According to DFT-r2SCAN, the palladium germanide Pd25Ge9 (P-3, No. 147) has a net magnetic moment μ of 0.00 μB per atom.

According to r2SCAN+rVV10, the potassium tin oxide KSnO2 (P-1, No. 2) has a net magnetic moment μ of 0.00 μB per atom.